Calculations on GaO(OH) in R3m with DFT (r2SCAN) yield a hydrostatic piezoelectric coefficient of 18.1 pC/N, a least principal strain coefficient in a field along the polar axis of 0.9 pC/N, a largest piezoelectric shear coefficient of 15.4 pC/N and a largest coupling of a shear thickness vibration of 20.0 %.
Calculations on CaMg2WN4 in Pmn2_1 with DFT (r2SCAN) yield a hydrostatic piezoelectric coefficient of 3.7 pC/N, a least principal strain coefficient in a field along the polar axis of -8.5 pC/N, a largest piezoelectric shear coefficient of 18.3 pC/N and a largest coupling of a shear thickness vibration of 13.9 %.
Calculations on Mg2TaN3 in Cmc2_1 with DFT (r2SCAN) yield a hydrostatic piezoelectric coefficient of 6.0 pC/N, a least principal strain coefficient in a field along the polar axis of -11.1 pC/N, a largest piezoelectric shear coefficient of 27.9 pC/N and a largest coupling of a shear thickness vibration of 21.7 %.
With DFT (r2SCAN), we obtain for NaTaO3 in R3c a hydrostatic piezoelectric coefficient of 13.8 pC/N, a least principal strain coefficient in a field along the polar axis of -5.9 pC/N, a largest piezoelectric shear coefficient of 45.3 pC/N and a largest coupling of a shear thickness vibration of 15.5 %.
With DFT (r2SCAN), we obtain for HfSnC6 in P6_3mc a hydrostatic piezoelectric coefficient of 11.2 pC/N, a least principal strain coefficient in a field along the polar axis of -1.9 pC/N, a largest piezoelectric shear coefficient of 5.9 pC/N and a largest coupling of a shear thickness vibration of 0.4 %.
Calculations on ScGaN2 in Pmc2_1 with DFT (r2SCAN) yield a hydrostatic piezoelectric coefficient of 7.8 pC/N, a least principal strain coefficient in a field along the polar axis of -15.6 pC/N, a largest piezoelectric shear coefficient of 35.5 pC/N and a largest coupling of a shear thickness vibration of 27.2 %.
Calculations on MgAl2HfN4 in Pc with DFT (r2SCAN) yield a hydrostatic piezoelectric coefficient of 4.2 pC/N, a largest piezoelectric shear coefficient of 18.3 pC/N and a largest coupling of a shear thickness vibration of 18.6 %.
Calculations on Al2Ti2SnGeSiO13 in P3 with DFT (r2SCAN) yield a hydrostatic piezoelectric coefficient of 0.7 pC/N, a least principal strain coefficient in a field along the polar axis of -0.1 pC/N, a largest piezoelectric shear coefficient of 1.2 pC/N and a largest coupling of a shear thickness vibration of 0.1 %.
Calculations on ScGa3N4 in Cm with DFT (r2SCAN) yield a hydrostatic piezoelectric coefficient of 0.6 pC/N, a largest piezoelectric shear coefficient of 8.4 pC/N and a largest coupling of a shear thickness vibration of 5.3 %.
With DFT (r2SCAN), we obtain for wurtzite ZnO in P63mc a hydrostatic piezoelectric coefficient of 0.1 pC/N, a least principal strain coefficient in a field along the polar axis of -5.9 pC/N, a largest piezoelectric shear coefficient of 16.7 pC/N and a largest coupling of a shear thickness vibration of 14.4 %.
With DFT (r2SCAN), we obtain for MgHfWO6 in R3 a hydrostatic piezoelectric coefficient of 3.5 pC/N, a least principal strain coefficient in a field along the polar axis of -0.5 pC/N, a largest piezoelectric shear coefficient of 29.8 pC/N and a largest coupling of a shear thickness vibration of 23.2 %.